Simulation summary

| compound | symmetry | system | experimental value | functional | remark | formation energy [eV per atom] |
|---|---|---|---|---|---|---|
| orthorhombic Hf2 P1 Zn1 Zr1 | Cmc2$_1$, No. 36 | - | - | HSE06 hybrid DFT | doubtful: it includes the strain energy of another functional's geometry | -0.6 |
| monoclinic Al2 As1 In3 P4 | C2, No. 5 | - | - | DFT (PBEsol) | - | -0.3 |
| Li2BeGeSe4 | I-4 | - | - | vdW-DF3-opt2 | - | -0.9 |
| monoclinic Al1 In3 Sc2 Te8 | C2/m, No. 12 | - | - | DFT (PBEsol) | - | -0.6 |
| tetragonal Au3 Pt1 | P4/mmm, No. 123 | - | - | r2SCAN meta-GGA | - | 0.0 |
| cubic Ag1 Au1 Ca1 In1 | F-43m, No. 216 | - | - | SG4 | - | -0.4 |
| monoclinic Al5 Co2 Ni2 Ru1 | Cm, No. 8 | - | - | r2SCAN meta-GGA | - | -0.7 |
| triclinic F2 Ni1 S1 Se5 | P1, No. 1 | - | - | BEEF-vdW | doubtful: it includes the strain energy of another functional's geometry | -0.5 |
| tetragonal Ga1 Sc5 Te4 | I4/m, No. 87 | - | - | r2SCAN meta-GGA | - | -1.2 |
| orthorhombic Al5 P3 Sb2 | Imm2, No. 44 | - | - | r²SCAN+rVV10 | doubtful: it includes the strain energy of another functional's geometry | -0.5 |
| W2MoSe2S2Te2 | Cm | - | - | rev-vdW-DF2 | - | -0.5 |
| IrSn3Pb | Aem2 | - | - | DFT (PBEsol) | - | -0.2 |
| ZrSe2 | R-3m | sheet, 1 layer | - | r²SCAN+D3(BJ)-ATM | - | -1.5 |
| tetragonal Ag1 N2 Ta1 | I-42d, No. 122 | - | - | DFT (PBEsol) | doubtful | -0.5 |
| CsPrCdSe3 | Cmcm | - | - | DFT (PBEsol) | - | -1.3 |
| monoclinic Al3 As1 In1 P2 Sb1 | Cm, No. 8 | - | - | PET-MAD-S 1.6 (machine-learned potential) | - | -0.5 |
| orthorhombic Ag2 Ge1 Hg1 S2 Te2 | Fmm2, No. 42 | - | - | SevenNet-0 (machine-learned potential) | doubtful: it relaxed to a cell whose proportions differ from the given one's by over 8% | -0.2 |
| Mg4ZnCdO6 | Pm | - | - | PBEsol+D3(BJ) | doubtful: it includes the strain energy of another functional's geometry | -2.3 |
| tetragonal Pb4 S5 Sn1 | I4/m, No. 87 | - | - | DFT (PBEsol) | - | -0.5 |
| monoclinic Bi1 Ca2 N1 Zn1 | P2$_1$/m, No. 11 | - | - | r2SCAN meta-GGA | - | -0.8 |
| tetragonal In5 Sc1 Ti4 | P4/mmm, No. 123 | - | - | DFT (PBEsol) | - | -0.3 |
| Sc2Sb2Se3S3 | Pm | - | - | r²SCAN+rVV10 | - | -1.2 |
| wurtzite-derived CdGeN$_2$ | - | - | - | vdW-DF-C09 | doubtful: it includes the strain energy of another functional's geometry | -0.3 |
| Hf6CN | P312 | - | - | r2SCAN meta-GGA | - | -0.8 |
| KHSeO3 | P-1 | - | KHSeO3 (phase not stated): formation enthalpy = -773.49 kJ/mol (polycrystal, 298.15 K, solution calorimetry) | HSE06 hybrid DFT | - | -1.2 |
| rhombohedral I6 In1 Rb1 Tl1 Y1 | R3, No. 146 | - | - | MS-PBEl | - | -1.2 |
| Ag3Cu | P-6m2 | - | - | HSE06 hybrid DFT | doubtful: it includes the strain energy of another functional's geometry | 0.1 |
| tetragonal Cs2 O4 Rb1 Tc1 | I-42m, No. 121 | - | - | HSE06 hybrid DFT | - | -1.6 |
| monoclinic Pd1 Se6 Zr2 | C2/m, No. 12 | - | - | DFT (PBEsol) | - | -0.9 |
| rhombohedral Bi1 Mg2 N1 | R-3m, No. 166 | - | - | DFT (PBEsol) | - | -0.6 |
| Cu2SiSe3 | Imm2 | - | - | r²SCAN+D3(BJ)-ATM | - | -0.3 |
| monoclinic As4 Ga2 In3 P1 | Cm, No. 8 | - | - | r²SCAN+rVV10 | doubtful: it includes the strain energy of another functional's geometry | -0.4 |